DFT results

1. dissociation of adsorbed SiHCl2 into adsorbed SiHCl and Cl on Mo(110): optB88-vdW//rev-vdW-DF2 (remark: the same calculation in rev-vdW-DF2 missed its lab check; the saddle is mainly another motion than the bond's breaking) energy barrier for the surface reaction from the adsorbed initial state 0.01 eV
2. SiICH2CHCH2* → CH2CHCH2* + SiI* reaction on silicon-terminated IrSi(011) (axes b < a < c): rev-vdW-DF2 (remark: this method missed its lab check) energy barrier for the surface reaction from the adsorbed initial state 0.97 eV
3. dissociation of adsorbed CH3C(CH)NH into adsorbed CH3C(CH)N and H on the Al/Ni-terminated NiAl(110) surface: optB88-vdW//rev-vdW-DF2 (remark: the same calculation in rev-vdW-DF2 missed its lab check) energy barrier for the surface reaction from the adsorbed initial state 1.39 eV
4. dissociation of adsorbed CH3C(CH3)C(CH3)CH3 into adsorbed CH3C(CH2)C(CH3)CH3 and H on Ru(10-11): r2SCAN+rVV10//rev-vdW-DF2 (remark: the same calculation in rev-vdW-DF2 missed its lab check) energy barrier for the surface reaction from the adsorbed initial state 0.20 eV, transition-state energy relative to the gas-phase reactant -1.63 eV
5. reaction Rh(acac)* → Rh* + acac* on Rh(211), acac: acetylacetonate: r2SCAN+rVV10//rev-vdW-DF2 (remark: the same calculation in rev-vdW-DF2 missed its lab check; the slab's lower magnetic state isn't used) energy barrier for the surface reaction from the adsorbed initial state 0.55 eV
6. reaction HCl* → Cl* + H* on Al-terminated θ-CuAl2(001) precovered with 5.5 Cl per nm², A = 1.46 nm²: r2SCAN+rVV10//rev-vdW-DF2 (remark: the same calculation in rev-vdW-DF2 missed its lab check on clean surfaces' barriers; an adsorbed state may be short-lived) energy barrier for the surface reaction from the adsorbed initial state 0.57 eV
7. the reaction AlCl2I* → AlClI* + Cl* on Al/Ir-terminated IrAl(110): RPBE//rev-vdW-DF2 (remark: the saddle has no imaginary mode on a rigid slab; the saddle is mainly another motion than the bond's breaking) energy barrier for the surface reaction from the adsorbed initial state 0.49 eV, transition-state energy relative to the gas-phase reactant -1.08 eV
8. reaction cyclo[CCHCCHCH]* → CHCCHCHC* on N-terminated ε-TaN(10-11): RPBE//rev-vdW-DF2 energy barrier for the surface reaction from the adsorbed initial state 1.12 eV
9. elementary step Al(C2H5)I* + * → Al(C2H5)* + I* on Al3Ta(110) with Al termination: r2SCAN+rVV10//rev-vdW-DF2 (remark: the same calculation in rev-vdW-DF2 missed its lab check; the saddle has no imaginary mode on a rigid slab; the top lies below the separated reactants or products) energy barrier for the surface reaction from the adsorbed initial state 0.32 eV
10. the reaction Ti(N(CH3)2)(Cp)* → Ti(N(CH3)2)* + (Cp)* on Si-terminated C49-TiSi2(021) (axes a < c < b): RPBE//rev-vdW-DF2 energy barrier for the surface reaction from the adsorbed initial state 1.19 eV
11. CH3CNHCH2* dissociation to CH3CNCH2* + H* on Ni-terminated δ-Ni2Si(100) (cell axes ordered b < a < c): RPBE//rev-vdW-DF2 energy barrier for the surface reaction from the adsorbed initial state 1.43 eV
12. reaction Rh(CH3CH(CH2)CH3)F* → Rh(CH3CH(CH2)CH3)* + F* on Al/Rh-terminated RhAl(110): r2SCAN+rVV10//rev-vdW-DF2 (remark: the same calculation in rev-vdW-DF2 missed its lab check) energy barrier for the surface reaction from the adsorbed initial state 0.28 eV
13. the reaction Mo(NH3)F4* → MoF4* + NH3* on Mo/N-terminated β-Mo2N(001): optB88-vdW//rev-vdW-DF2 (remark: the same calculation in rev-vdW-DF2 missed its lab check; the barrier may be too low, as DFT didn't follow the whole path) energy barrier for the surface reaction from the adsorbed initial state 0.98 eV
14. Cl atom transfer from adsorbed SiH3Cl to the Si-terminated (112) surface of tetragonal WSi2, leaving SiH3*: optB88-vdW//rev-vdW-DF2 (remark: the same calculation in rev-vdW-DF2 missed its lab check) energy barrier for the surface reaction from the adsorbed initial state 0.34 eV, transition-state energy relative to the gas-phase reactant -0.06 eV
15. dissociation of adsorbed AlHF2 into adsorbed AlHF and F on Ir(111): optB88-vdW//rev-vdW-DF2 (remark: the same calculation in rev-vdW-DF2 missed its lab check; a bond is so stretched that an adsorbate may be little more than its pieces; the barrier may be too low, as DFT didn't follow the whole path; the barrier may be far too high, as the path may not begin at the reactant's lowest pose) energy barrier for the surface reaction from the adsorbed initial state 2.48 eV
16. dissociation of SiI3OC(CH3)(CHC(CH3)(O))* into acac* and SiI3* on Si-terminated NiSi2(111), acac: acetylacetonate: r2SCAN+rVV10//rev-vdW-DF2 (remark: the same calculation in rev-vdW-DF2 missed its lab check; a lower, chelated state may have been missed; only an estimate, as no saddle converged) energy barrier for the surface reaction from the adsorbed initial state 0.83 eV